Calculated properties

Q: What does r2SCAN on r2SCAN+rVV10 geometries give for an As atom (in AsH2; bonded to 2 H, and to Si of the surface) of reacted AsH3 (split into AsH2 (on Si) and H (on Si)) on uncovered (100) face of Si0.5Ge0.5, reconstructed into asymmetric dimers with primitive (2×2) periodicity (coverage 0.82 per nm²) (remark: one random arrangement of the alloy; other products may be lower)?
A: The Q_Bader of As (ground state) is 0.15 e, the Bader charge of As with the core hole (hole charge included) is 0.02 e and the change in adsorbate Bader electron population from the ground state to the core-hole state (overestimates electron transfer) is 0.57.

Task: estimate the harmonic transition-state theory on RPBE//rev-vdW-DF2 result for the reaction Ru(CH2CHCHCH2)(PhEt)* → Ru(CH2CHCHCH)(PhEt)* + H* on Ru(0001) precovered with 7.5 O per nm² (1.59 nm² cell, PhEt: ethylbenzene) (remark: an adsorbate's ring lies on the surface, and has nearly left its metal; an adsorbed state may be short-lived; the barrier may be far too high, as the path may not begin at the reactant's lowest pose; may be too fast, as any rise to the separated fragments isn't counted; the reactant is unbound in this method, so this means little).
Answer: log10 of the forward rate constant in s⁻¹ at 200 °C 3.4, log10 of the forward rate constant in s⁻¹ at 300 °C 5.0 and log10 of the forward rate constant in s⁻¹ at 400 °C 6.2

Q: What does harmonic transition-state theory on rev-vdW-DF2 give for the reaction Al(EtCp)I* → AlI* + (EtCp)* on Al-terminated NiAl(100) (remark: this method missed its lab check on barriers; an adsorbate's ring lies on the surface, and has nearly left its metal; the barrier may be far too high, as the path may not begin at the reactant's lowest pose)?
A: The log10 of the forward rate constant in s⁻¹ at 200 °C is 8.1, the log10 of the forward rate constant in s⁻¹ at 300 °C is 9.2 and the log10 of the forward rate constant in s⁻¹ at 400 °C is 10.0.

Task: estimate the DD-RSH-CAM result for N_Se in triclinic Ge4Se3S [P-1, No. 2] (an ordered alloy, on the 2i site with 3 Ge neighbours at a mean 2.56 Å).
Answer: nearest-neighbour N–Ge distance, charge state 0 1.87 angstrom, distance of the N atom from the lattice site, charge 0 0.53 angstrom, nearest-neighbour N–Ge distance, charge state -1 1.91 angstrom and distance of the N atom from the lattice site, charge -1 0.49 angstrom

Q: What does HISS give for Zn-on-Si substitutional defect near the amorphous SiO2/amorphous InGaZnO4 heterointerface (0.5 Å into the amorphous SiO2 from interface 2, at a site bonded to 4 O) (remark: one site in one model; includes a wider rearrangement of the stack; involves a charge at which the stack's own anions bond to each other; not converged with the cell's size; the same calculation in HSE06 missed its lab check)?
A: The (0/-1) charge transition level above the a-InGaZnO4 VBM is 1.45 eV.

Task: estimate the optB88-vdW//rev-vdW-DF2 result for the reaction (CH3)3CNH2* → CH3C(CH2)(CH3)NH2* + H* on Ir(111) precovered with 2.5 Me-amd per nm² (1.61 nm² cell, Me-amd: N,N'-dimethylacetamidinate) (remark: the same calculation in rev-vdW-DF2 missed its lab check on clean surfaces' barriers).
Answer: forward activation barrier from the adsorbed reactant 0.91 eV

Q: What does RPBE on r2SCAN geometries give for Ti solute in tetragonal IrO2 [P42/mnm, No. 136] (rich limits set by the pure elements or spontaneous vacancies, ignoring other compounds) (remark: the same calculation in r2SCAN missed its lab check; this route is in doubt)?
A: The Q (V_Ir mechanism, equilibrium, Ir-rich, from the most stable site) is 6.24 eV and the equilibrium Ea for Ir-vacancy-assisted diffusion from the ground-state site, O-rich is 4.42 eV.

Task: estimate the r2SCAN+rVV10//rev-vdW-DF2 result for Si2H6 adsorbed on Mo(321) precovered with 5.4 I per nm² (1.11 nm² cell) (remark: the same calculation in rev-vdW-DF2 missed its lab check on clean surfaces; the layer rearranges into a higher form than its reference, and a lower one may exist; an adsorbed state may be short-lived; it may split as it lands).
Answer: adsorption energy ΔE_ads (exothermic negative) -1.34 eV and ΔΔE_ads vs. clean surface (positive = weaker binding) 1.83 eV